Computed values

According to r2SCAN, La2Pt3Si5 [Ibam] has a density of 9.22 g/cm³, an energy above competing phases of -28 meV/atom, a cohesive energy of 5.89 eV/atom and a states at Fermi level of 0.27 per eV per atom.
According to r2SCAN, Y2O2Se [P-3m1] has a density of 5.54 g/cm³, an energy above competing phases of -87 meV/atom and a cohesive energy of 6.71 eV/atom.
At the r²SCAN+rVV10 level, HoAl3Cl12 [P3112, no. 151] shows a density of 2.37 g/cm³ and an energy above competing phases of 37 meV/atom.
At the r2SCAN level, Ni5Zn2Sn [Cmmm] shows a density of 9.23 g/cm³, an energy above competing phases of 57 meV/atom, a cohesive energy of 3.82 eV/atom and a states at Fermi level of 0.28 per eV per atom.
At the optB86b-vdW level, Hf2CN [R-3m, no. 166] shows a density of 13.22 g/cm³, an energy above competing phases of 9 meV/atom and a states at Fermi level of 0.23 per eV per atom.
According to r2SCAN, Cu2ZnGeSe2S2 [Pmn21, no. 31] has a density of 5.03 g/cm³, an energy above competing phases of 7 meV/atom and a cohesive energy of 3.50 eV/atom.
According to r2SCAN, LiLaNi [Cmcm, no. 63] has a density of 5.07 g/cm³, an energy above competing phases of 19 meV/atom, a cohesive energy of 3.54 eV/atom and a states at Fermi level of 0.79 per eV per atom.
At the r2SCAN level, YSc3O6 [P21/m, no. 11] shows a density of 4.61 g/cm³, an energy above competing phases of 42 meV/atom and a cohesive energy of 7.15 eV/atom.